Simulation summary

Si(100)-2×1 surface saturated with H–Si–Si–OH dimers, all oriented the same way within a row, reacted XeF2 (split into Xe (with no bond to the surface) and 2 × F (on Si)), θ = 0.85 nm⁻² by r2SCAN on r2SCAN+rVV10 geometries (remark: other products may be lower) => ΔVL on adsorption with respect to the adsorbate-free substrate 0.53 eV
α-quartz SiO₂(0001) with a geminal silanol density of 9.7 nm⁻², reacted Sn(NMe2)4 (turned into C8H26N4Sn (with H2 from the slab, on O)), θ = 0.70 nm⁻² by r2SCAN on r2SCAN+rVV10 geometries (remark: other products may be lower) => ΔVL on adsorption with respect to the adsorbate-free substrate -1.36 eV
non-crystalline InGaZnO₄ carrying 6.9 OH per nm² of surface, adsorbed product of the step O-AlMe(OiPr)* + H2O → O-Al(OH)(OiPr)* + CH4 (earlier: AlMe2(OiPr) monomer binds at O-H and loses Me as CH4), θ = 0.86 nm⁻² by r2SCAN on r2SCAN+rVV10 geometries (remark: one small patch, and a learned potential made the glass; the surface is metastable, as it has a lower form; the product may have lower forms) => ΔVL on adsorption with respect to the adsorbate-free substrate 0.06 eV
bare (-111) surface of monoclinic ZrO₂, reacted WF6 (split into F5W (on O and Zr) and F (on Zr)), θ = 0.75 nm⁻² by r2SCAN on r2SCAN+rVV10 geometries (remark: other products may be lower) => ΔVL on adsorption with respect to the adsorbate-free substrate 1.05 eV
amorphous Al₂O₃ with a surface fluorine density of 7.2 nm⁻², intact adsorbed TiCl4, θ = 0.90 nm⁻² by r2SCAN on r2SCAN+rVV10 geometries (remark: one small patch, and a learned potential made the glass; the surface is metastable, as it has a lower form; partly dissociated, with a bond stretched by over 18%; a bond of the surface opens) => ΔVL on adsorption with respect to the adsorbate-free substrate 0.15 eV
bare (0001) face of beta-Si₃N₄, intact adsorbed BCl3, θ = 0.67 nm⁻² by r2SCAN on r2SCAN+rVV10 geometries (remark: the surface is metastable, as it has a lower form; at best metastable, as a reacted form is lower) => ΔVL on adsorption with respect to the adsorbate-free substrate -0.61 eV
monoclinic HfO₂(-111) hydroxylated to 2.3 bridged and 2.3 terminal OH groups/nm², reacted HfBr4 (split into Br3Hf (on Hf and O) and Br (on Hf)), θ = 0.76 nm⁻² by r2SCAN on r2SCAN+rVV10 geometries (remark: other products may be lower) => ΔVL on adsorption with respect to the adsorbate-free substrate 0.93 eV
clean (10-10) surface of GaN, reacted SiH2Cl2 (split into ClH2Si (on Ga and N) and Cl (on Ga)), θ = 1.01 nm⁻² by r2SCAN on r2SCAN+rVV10 geometries (remark: other products may be lower) => ΔVL on adsorption with respect to the adsorbate-free substrate 0.16 eV
(001)-oriented anatase TiO₂ after surface hydroxylation (4.7 × 10¹⁴ terminal OH groups/cm²), adsorbed product of the step O-H* + HfCl4 → O-HfCl3* + HCl, θ = 0.78 nm⁻² by r2SCAN on r2SCAN+rVV10 geometries (remark: the real surface's full reconstruction is left out; the product may have lower forms) => ΔVL on adsorption with respect to the adsorbate-free substrate 0.57 eV
hydroxylated wurtzite ZnO(0001), with 5.6 bridging OH per nm², adsorbed product of the step O-ZnEt* + O3 → O-Zn(CH2CH2-OOOH)* (earlier: ZnEt2 binds at O-H and loses Et as C2H6), coverage 0.92 per nm² by r2SCAN on r2SCAN+rVV10 geometries (remark: the slab has an unscreened polarization field; the product may have lower forms) => ΔVL on adsorption with respect to the adsorbate-free substrate 1.03 eV
clean (100) surface of MgO, reacted H2S (split into SH (on Mg) and H (on O)), θ = 0.71 nm⁻² by r2SCAN on r2SCAN+rVV10 geometries (remark: other products may be lower) => ΔVL on adsorption with respect to the adsorbate-free substrate 0.78 eV
bare AlN(10-10), intact adsorbed MoO2Cl2, coverage 1.08 per nm² by r2SCAN on r2SCAN+rVV10 geometries (remark: partly dissociated, with a bond stretched by over 18%; at best metastable, as a reacted form is lower) => ΔVL on adsorption with respect to the adsorbate-free substrate 0.64 eV
amorphous Si2N2O with 1.7 NH2, 3.4 OH and 3.4 NH per nm², reacted HCl (split into Cl (with no bond to the surface) and H (on N)), coverage 0.85 per nm² by r2SCAN on r2SCAN+rVV10 geometries (remark: one small patch, and a learned potential made the glass; the surface is metastable, as it has a lower form; other products may be lower) => ΔVL on adsorption with respect to the adsorbate-free substrate 0.97 eV